According to HSE06 ΔSCF on r2SCAN+rVV10 geometries, an N atom (in C8H25N4Sn; bonded to 2 C and Sn, and to Hf of the surface) of reacted Sn(NMe2)4 (turned into C8H25N4Sn (with H from the slab, on Hf and O)) on HfO2(-111) (monoclinic, hydroxylated, 2.3 terminal OH + 2.3 bridging OH + 2.3 H2O per nm²) (surface concentration Γ = 0.76 nm⁻²) (remark: its lab check passed, but had no case like this; other products may be lower) has a N 1s core-level binding energy (CLBE, from the surface's pre-adsorption vacuum level, aligned to one measured peak) of 403.04 eV.
According to HSE06 ΔSCF on r2SCAN+rVV10 geometries, an N atom (bonded to O and Si of the surface; accepting an H bond from O) of adsorbed atomic N on amorphous SiO2 with a surface OH density of 4.1 nm⁻² (surface concentration Γ = 0.69 nm⁻²) (remark: its lab check passed, but had no case like this; one small patch, and a learned potential made the glass; the surface is metastable, as it has a lower form; a bond of the surface opens; less sure, as electrons probably drifted into a level that the hole pulls down; about the mean of a spin-split line) has a N 1s core-level binding energy (CLBE, from the surface's pre-adsorption vacuum level, aligned to one measured peak) of 406.06 eV.
According to RPBE ΔSCF on r2SCAN+rVV10 geometries, a surface N atom (bonded to 5 Ti, and to Si of the adsorbate; 0.2 Å above the adsorbate-free surface's top heavy atom) beside the adsorbed product of the step SiH2(NEt2)2 → SiH2(NEt2)* + NEt2* on bare TiN(100) (coverage 0.86 per nm²) (remark: its lab check passed, but had no case like this; the program warned about the relaxation's electronic state; the product may have lower forms) has an E_B(N 1s) (E_F = 0, calibrated to one experimental line) of 397.79 eV and a N 1s core-level shift with respect to the substrate line of 0.57 eV.
At the r2SCAN ΔSCF on HSE06 geometries level, an added N atom (bonded to 2 H at 1.00 to 1.01 Å and 1 Si at 1.70 Å; 0.3 Å into the amorphous SiO2 from the Si0.75Ge0.25/SiO2 interface at the channel's upper face) at a Si dangling bond (backed by one Ge, one O and one Si) with added NH2 (charge 0; 0.3 Å into the amorphous SiO2 from the Si0.75Ge0.25/SiO2 interface at the channel's upper face) in a stack of HfO2/SiO2 on Si0.75Ge0.25(001) strained to Si (remark: atoms' shifts narrowly missed their lab check; one small model of the interface; the alloy is an ordered stand-in) shows a N 1s BE referenced to the Si0.75Ge0.25 VBM (calibrated to a single experimental peak) of 397.97 eV.
At the HSE06 ΔSCF on r2SCAN+rVV10 geometries level, an N atom (in H3N2; bonded to H and N, and to In of the surface) of the adsorbed product of the step N2H4 → NHNH2* + H* (N2H4 dissociates at a bond to H) on clean (110) surface of InAs (surface concentration Γ = 0.64 nm⁻²) (remark: its lab check passed, but had no case like this; the product may have lower forms) shows a N 1s core-level binding energy (CLBE, from the surface's pre-adsorption vacuum level, aligned to one measured peak) of 402.49 eV.
At the PBEsol ΔSCF on r2SCAN+rVV10 geometries level, an N atom (bonded to H, C and Si) of intact adsorbed SiH2(NHtBu)2 on bare Cu(111) (coverage 0.67 per nm²) (remark: its lab check passed, but had no case like this) shows an E_B(N 1s) (E_F = 0, calibrated to one experimental line) of 398.34 eV.
According to r2SCAN ΔSCF on r2SCAN+rVV10 geometries, a surface N atom (bonded to 2 H and Si, and to Hf of the adsorbate; donating an H bond to N; level with the adsorbate-free surface's top heavy atom; one of 2 alike) beside the adsorbed product of the step Hf-N-H* + TiCl4 → Hf-N-TiCl3* + HCl (earlier: HfCl4 binds at N-H and loses Cl as HCl, then NH3 replaces the grafted group's Cl with NH2, releasing HCl (three times)) on β-Si3N4(0001) with 6.0 NH2 and 6.0 NH per nm² (coverage 0.67 per nm²) (remark: its lab check passed, but had no case like this; the product may have lower forms) has a N 1s core-level binding energy (CLBE, from the surface's pre-adsorption vacuum level, aligned to one measured peak) of 402.21 eV, a N 1s core-level shift with respect to the substrate line of 1.79 eV, a N 1s CLS in the initial-state approximation, relative to the substrate peak of 1.15 eV and a N 1s final-state shift vs. the substrate line of 0.64 eV.
According to HSE06 ΔSCF on r2SCAN+rVV10 geometries, an N atom (in C6H18HfN3; bonded to 2 C and Hf) of the adsorbed product of the step Hf(NMe2)3* → Hf(NMe2)2* + NMe2* (earlier: Hf(NMe2)4 dissociates at its bond to NMe2) on clean Ge(100)-p(2×2) surface with asymmetric dimers (surface concentration Γ = 0.78 nm⁻²) (remark: its lab check passed, but had no case like this; the product may have lower forms; less sure, as electrons probably drifted into a level that the hole pulls down) has a N 1s core-level binding energy (CLBE, from the surface's pre-adsorption vacuum level, aligned to one measured peak) of 403.49 eV.
According to RPBE ΔSCF on r2SCAN+rVV10 geometries, an N atom (in C8H23N2Si; bonded to 2 C and Si) of reacted SiH2(NEt2)2 (turned into C8H23N2Si (with H from the slab, on Ru)) on H-covered Ru(0001) (θ = 1 ML, fcc sites) (surface concentration Γ = 0.63 nm⁻²) (remark: its lab check passed, but had no case like this; other products may be lower) has an E_B(N 1s) (E_F = 0, calibrated to one experimental line) of 398.54 eV.
At the HSE06 ΔSCF on r2SCAN+rVV10 geometries level, an N atom (in H7N3Ta; bonded to 3 H and Ta) of the adsorbed product of the step N-H* + N-Ta(NH2)4* → (N)2Ta(NH2)3* + NH3 (earlier: TaCl5 binds at N-H and loses Cl as HCl, then NH3 replaces the grafted group's Cl with NH2, releasing HCl (four times)) on AlN(10-10), with one NH2 on each top Al and one H on each top N (coverage 1.08 per nm²) (remark: its lab check passed, but had no case like this; one NH2 had gained or lost an atom beforehand, which the equation doesn't show; the product may have lower forms) shows a N 1s core-level binding energy (CLBE, from the surface's pre-adsorption vacuum level, aligned to one measured peak) of 405.52 eV and a N 1s core-level shift with respect to the substrate line of 4.58 eV.
At the RPBE ΔSCF on r2SCAN+rVV10 geometries level, an N atom (in H3N2; bonded to H and N, and to 2 W of the surface) of the adsorbed product of the step N2H4 → NHNH2* + H* (N2H4 dissociates at a bond to H) on uncovered (110) face of tungsten (surface concentration Γ = 0.88 nm⁻²) (remark: its lab check passed, but had no case like this; the product may have lower forms) shows an E_B(N 1s) (E_F = 0, calibrated to one experimental line) of 399.55 eV.
At the r2SCAN ΔSCF level, an N atom (bonded to 5 Ti at 2.05 to 2.12 Å; 2.2 Å from the defect's centre; 4.3 Å into the electrode from the electrode's other outer plane) at a Ti vacancy (4.3 Å into the electrode from the electrode's outer plane) in a stack of monoclinic ZrO2(010) between TiN(001) electrodes with 5.5 more O per nm² (remark: atoms' shifts narrowly missed their lab check; one small model of the interface) shows a N 1s core-electron binding energy (CEBE) from the Fermi level, with one-line calibration to experiment of 396.60 eV and a N 1s binding energy shift with respect to the average peak position within the electrode without the defect of -0.58 eV.
At the r2SCAN ΔSCF on r2SCAN+rVV10 geometries level, an N atom (in C2H8NSi; bonded to 2 C and Si) of reacted SiH3(NMe2) (split into C2H8FNSi (with F from the slab, with no bond to the surface) and H (on Si)) on Si(100)-(2×1), with one F on each dimer atom (coverage 0.85 per nm²) (remark: its lab check passed, but had no case like this; other products may be lower) shows a N 1s core-level binding energy (CLBE, from the surface's pre-adsorption vacuum level, aligned to one measured peak) of 404.36 eV.
According to RPBE ΔSCF on r2SCAN+rVV10 geometries, a surface N atom (bonded to 5 Ta, and to In of the adsorbate; 0.6 Å below the adsorbate-free surface's top heavy atom) beside intact adsorbed InMe3 on uncovered, distorted (100) face of TaN in its cubic phase (surface concentration Γ = 0.65 nm⁻²) (remark: its lab check passed, but had no case like this; the thin slab distorts; the surface is metastable, as it has a lower form; the slab is probably too thin, so it may be 0.4 eV off; at best metastable, as a reacted form is lower) has an E_B(N 1s) (E_F = 0, calibrated to one experimental line) of 397.62 eV and a N 1s core-level shift with respect to the substrate line of -0.83 eV.
According to r2SCAN ΔSCF on r2SCAN+rVV10 geometries, an N atom (in C6H18N3Ti; bonded to 2 C and Ti, and to Ga of the surface) of the adsorbed product of the step O-H* + Ti(NMe2)4 → O-Ti(NMe2)3* + HNMe2 on hydroxylated β-Ga2O3(010), with 5.8 terminal OH and 5.8 bridging OH per nm² (coverage 0.73 per nm²) (remark: its lab check passed, but had no case like this; the product may have lower forms) has a N 1s core-level binding energy (CLBE, from the surface's pre-adsorption vacuum level, aligned to one measured peak) of 402.81 eV.
According to PBEsol ΔSCF on r2SCAN+rVV10 geometries, an N atom (bonded to 2 H and C, and to Ir of the surface) of intact adsorbed MeNH2 on uncovered (111) face of iridium (surface concentration Γ = 0.98 nm⁻²) (remark: its lab check passed, but had no case like this) has an E_B(N 1s) (E_F = 0, calibrated to one experimental line) of 399.96 eV.
At the r2SCAN ΔSCF on r2SCAN+rVV10 geometries level, an N atom (bonded to 2 H and C, and to Si of the surface) of intact adsorbed aniline on bare 4H-SiC(11-20) (surface concentration Γ = 0.93 nm⁻²) shows a N 1s core-level binding energy (CLBE, from the surface's pre-adsorption vacuum level, aligned to one measured peak) of 405.72 eV.
According to PBEsol ΔSCF on r2SCAN+rVV10 geometries, an N atom (in C2H6N; bonded to 2 C, and to 2 Pt of the surface) of the adsorbed product of the step Hf(NMe2)4 → Hf(NMe2)3* + NMe2* on uncovered (111) face of platinum (surface concentration Γ = 0.94 nm⁻²) (remark: its lab check passed, but had no case like this; the program warned about the relaxation's electronic state; the product may have lower forms) has an E_B(N 1s) (E_F = 0, calibrated to one experimental line) of 398.82 eV.
At the r2SCAN ΔSCF on r2SCAN+rVV10 geometries level, a surface N atom (bonded to 3 Ga, and to Mg of the adsorbate; level with the adsorbate-free surface's top heavy atom) beside intact adsorbed MgCp2 on clean (10-10) surface of GaN (surface concentration Γ = 1.01 nm⁻²) (remark: its lab check passed, but had no case like this; partly dissociated, with a bond stretched by over 18%) shows a N 1s core-level binding energy (CLBE, from the surface's pre-adsorption vacuum level, aligned to one measured peak) of 401.33 eV, a N 1s core-level shift with respect to the substrate line of -0.46 eV, a N 1s CLS in the initial-state approximation, relative to the substrate peak of -0.58 eV and a N 1s final-state shift vs. the substrate line of 0.12 eV.
At the HSE06 ΔSCF on r2SCAN+rVV10 geometries level, an N atom (in a molecule with no bond to the surface; bonded to 2 C and Zr; accepting an H bond from O; one of 3 alike) of intact adsorbed ZrCp(NMe2)3 on hydroxylated α-Al2O3(0001) (15.3 bridging OH/nm²) (surface concentration Γ = 0.73 nm⁻²) (remark: its lab check passed, but had no case like this) shows a N 1s core-level binding energy (CLBE, from the surface's pre-adsorption vacuum level, aligned to one measured peak) of 401.83 eV.
At the PBEsol ΔSCF on r2SCAN+rVV10 geometries level, an N atom (bonded to 2 C and Si, and to Ti of the surface; one of 2 alike) of intact adsorbed SiH(NMe2)3 on bare (101) surface of anatase TiO2 (surface concentration Γ = 0.86 nm⁻²) (remark: its lab check passed, but had no case like this; at best metastable, as a reacted form is lower) shows a N 1s core-level binding energy (CLBE, from the surface's pre-adsorption vacuum level, aligned to one measured peak) of 404.68 eV.
According to RPBE ΔSCF on r2SCAN+rVV10 geometries, an N atom (in H3NSi3; bonded to 3 Si, and to 2 Ta of the surface) of reacted trisilylamine (split into H3NSi3 (on Ta) and 6 × H (on Ta)) on uncovered (110) face of tantalum (surface concentration Γ = 0.81 nm⁻²) (remark: its lab check passed, but had no case like this; other products may be lower) has an E_B(N 1s) (E_F = 0, calibrated to one experimental line) of 397.87 eV.
According to r2SCAN ΔSCF on r2SCAN+rVV10 geometries, an N atom (in C6H18N3Ti; bonded to 2 C and Ti; one of 2 alike) of the adsorbed product of the step Ti(NMe2)4 → Ti(NMe2)3* + NMe2* on clean (110) surface of GaAs (surface concentration Γ = 0.74 nm⁻²) (remark: its lab check passed, but had no case like this; the product may have lower forms; less sure, as electrons probably drifted into a level that the hole pulls down) has a N 1s core-level binding energy (CLBE, from the surface's pre-adsorption vacuum level, aligned to one measured peak) of 403.46 eV.
According to r2SCAN ΔSCF on r2SCAN+rVV10 geometries, an N atom (in C2H5N; bonded to 2 C, and to 2 Co of the surface) of the adsorbed product of the step NMe2* → MeN=CH2* + H* (earlier: NMe2 is adsorbed alone) on bare Co(0001) (coverage 1.19 per nm²) (remark: its lab check passed, but had no case like this; the product may have lower forms) has an E_B(N 1s) (E_F = 0, calibrated to one experimental line) of 398.21 eV.